DFT results

## Ru-Pt-Al compound RuPt2Al4 in C2/m
GGA-PBEsol results
avg. NN distance at the Ru site (6 neighbors): 2.503 Å

## nickel ruthenium germanide (NiRuGe2) in P2_1/m
r²SCAN results
avg. NN distance at the Ru site (6 neighbors): 2.516 Å